Computed values

With DFT (r2SCAN), we obtain for a (011) slab of orthorhombic ScPdZn (No. 63) a surface energy of 1.40 J/m2.

Calculations on a (110) slab of tetragonal LiBiSnS₄ (No. 126) with r²SCAN+rVV10 yield a surface energy of 0.29 J/m2.

Calculations on a (101̄7) slab of rhombohedral BaMg₄SnBi₂ (No. 166) with DFT (r2SCAN) yield a surface energy of 0.53 J/m2.

Calculations on a (011̄2) slab of rhombohedral NaAgIn₂Se₄ (No. 166) with r²SCAN+rVV10 yield a surface energy of 0.53 J/m2.

With DFT (r2SCAN), we obtain for a (110) slab of orthorhombic Mo₃C₂ (No. 31) a surface energy of 2.73 J/m2.

Calculations on a (112̄0) slab of hexagonal BaPdO₃ (No. 185) with DFT (r2SCAN) yield a surface energy of 0.57 J/m2.

Calculations on a (100) slab of tetragonal Cu₂HgTiTe₄ (No. 111) with DFT (r2SCAN) (remark: may be polar) yield a surface energy of 0.46 J/m2.

Calculations on a (112) slab of tetragonal W₇N (No. 87) with DFT (r2SCAN) yield a surface energy of 3.18 J/m2.

With DFT (r2SCAN), we obtain for a (001) slab of orthorhombic Hf₃C₂N (No. 71) a surface energy of 1.76 J/m2.

With DFT (r2SCAN), we obtain for a (112̄) slab of monoclinic Cu₃In₂GaSe₆ (No. 5) a surface energy of 0.44 J/m2.

With DFT (PBEsol), we obtain for a (110) slab of cubic Zr₃PtAl₂N (No. 227) a surface energy of 2.28 J/m2.

With r²SCAN+rVV10, we obtain for a (111) slab of cubic Li₇MgCu₄Ge₄ (No. 215) a surface energy of 0.97 J/m2.

With DFT (r2SCAN), we obtain for a (101̄0) slab of hexagonal Li₂PtSi₃ (No. 194) a surface energy of 1.07 J/m2.

Calculations on the (201) surface of Hg2Ni3O8 (C2/m) (no spin) with r²SCAN+U yield a surface energy of 1.38 J/m2.

Calculations on a (101) slab of tetragonal Cd₂AsI (No. 122) with r²SCAN+rVV10 yield a surface energy of 0.35 J/m2.

With DFT (r2SCAN), we obtain for the (11-2) surface of AlBS3 (Cc) (remark: may be polar) a surface energy of 0.54 J/m2.

With r²SCAN+rVV10, we obtain for a (100) slab of cubic Au₃AsS₃ (No. 215) a surface energy of 0.32 J/m2.

With r²SCAN+rVV10, we obtain for a (701) slab of orthorhombic Pb₂Se₁₁ (No. 18) (remark: perhaps lowered by a distortion) a surface energy of 0.32 J/m2.

With DFT (r2SCAN), we obtain for the (111) surface of Gd2Ti2O7 (Fd-3m) a surface energy of 1.25 J/m2.

Calculations on a (101) slab of orthorhombic ZrSnTe₃ (No. 70) with DFT (r2SCAN) yield a surface energy of 0.19 J/m2.

With DFT (r2SCAN), we obtain for a (310) slab of monoclinic lutetium oxysulfate (No. 15) a surface energy of 0.72 J/m2.

Calculations on the (112) surface of RuB (I41md) with DFT (r2SCAN) yield a surface energy of 2.61 J/m2.

Calculations on a (110) slab of triclinic La₁₄Ti₁₂O₄₅ (No. 1) with DFT (r2SCAN) yield a surface energy of 1.20 J/m2.

Calculations on the (114) surface of Cs2KSbF6 (I4/m) with r²SCAN+rVV10 yield a surface energy of 0.21 J/m2.

With DFT (r2SCAN), we obtain for a (100) slab of tetragonal FeCu (No. 123) a surface energy of 2.26 J/m2.

Calculations on the (01-15) surface of ZnInAsTe (R3m) with r²SCAN+rVV10 (remark: may be polar) yield a surface energy of 0.75 J/m2.

Calculations on a (0001) slab of hexagonal LiPtGa (No. 194) with DFT (r2SCAN) yield a surface energy of 0.85 J/m2.

Calculations on a (100) slab of orthorhombic BaSbTe₃ (No. 19) with DFT (r2SCAN) yield a surface energy of 0.33 J/m2.

Calculations on a (110) slab of orthorhombic Ga₄Al₂P₄S₃ (No. 36) with DFT (r2SCAN) yield a surface energy of 0.62 J/m2.

Calculations on a (101̄1) slab of hexagonal Sc₂Hf₃Si₃C (No. 193) with DFT (r2SCAN) yield a surface energy of 1.90 J/m2.

With DFT (r2SCAN), we obtain for the (001) surface of epsilon-Ag3Sn (Pmmn) (another cut) a surface energy of 0.68 J/m2.

Calculations on a (303̄1) slab of hexagonal RaTiS₃ (No. 194) with r²SCAN+rVV10 yield a surface energy of 0.56 J/m2.